First-principles data

[DFT (r2SCAN)] monoclinic HfO2 (P21/c), C on O's site, on the O site with 3 Hf neighbours at a mean 2.08 Å, net spin 1 μB at charge +1 and 0 μB at charge 0, in a metastable form at charge 0 (remark: it has rearranged away from the named sites; one charge is never the lowest (negative U); this method missed its lab check): transition level above valence band (+1/0) = 2.64 eV, transition level below conduction band (+1/0) = 1.95 eV